{"compound": "Mg2NiAg", "space_group": "P4/mmm", "method": "DFT-r2SCAN", "interband contribution to ε2 at 3 eV": 8.9, "interband contribution to ε2 at 5 eV": 3.7}